Formula & System & Theory & Remark & Log10 of an upper bound on the high-pressure rate constant in s⁻¹ (200 °C) & Log10 of an upper bound on the high-pressure rate constant in s⁻¹ (300 °C) & Log10 of an upper bound on the high-pressure rate constant in s⁻¹ (400 °C) \\
\hline
gas-phase reaction [GaI]2 → 2 GaI & - & a collision-limit estimate on PBE0-D3(BJ) & not checked against measurements & 7.7 & 9.2 & 10.2 \\
gas-phase reaction Ir(C5Me5)(cod) → Ir(C5Me5) + cod & cod: 1,5-cyclooctadiene & a collision-limit estimate on ωB97M(2)//PBE0-D3(BJ) & not checked against measurements & -36.2 & -26.1 & -19.0 \\
gas-phase reaction Al(OH) → Al + OH & - & a collision-limit estimate on ωB97M(2)//PBE0-D3(BJ) & not checked against measurements & -44.7 & -34.1 & -26.6 \\
gas-phase reaction GaCl2(NHEt) → GaCl2 + NHEt & - & a collision-limit estimate on PBE0-D3(BJ) & not checked against measurements & -16.2 & -10.0 & -5.7 \\
gas-phase reaction GaBr3(PMe3) → GaBr3 + PMe3 & - & a collision-limit estimate on PBE0-D3(BJ) & not checked against measurements & 1.4 & 4.4 & 6.5 \\
gas-phase reaction Fe(mmp)3 → Fe(mmp)2 + mmp & mmp: 1-methoxy-2-methyl-2-propoxo & a collision-limit estimate on ωB97M(2)//PBE0-D3(BJ) & not checked against measurements & -8.2 & -3.0 & 0.6 \\
gas-phase reaction TaF4(NHtBu) → TaF4 + NHtBu & - & a collision-limit estimate on r²SCAN-D4//PBE0-D3(BJ) & not checked against measurements & -20.8 & -13.7 & -8.7 \\
gas-phase reaction Ge(OiPr)2 → Ge(OiPr) + OiPr & - & a collision-limit estimate on ωB97M-V//PBE0-D3(BJ) & not checked against measurements & -23.3 & -15.8 & -10.5 \\